compound  system  functional  S(TS) − ΣS(isolated starting reactants) at 298 K and 1 bar for step 2 of 2 on the singlet path [J/(mol K)]  zero-point vibrational energy (ZPVE) of the transition state relative to the separated reactants for singlet step 2 of 2 [kJ/mol]
gas-phase reaction Ru(cyclo[CHCHCHCHN])(EtCp) + Si(NH2)4 → Ru(cyclo[CHCHCHCHN])(NH2) + Si(NH2)3(cyclo[C(CH2CH3)CHCHCHCH])  second reactant: a molecular model of an amino group; surface modeled: silicon nitride  ωB97X-D3(BJ)  -203.0  6.5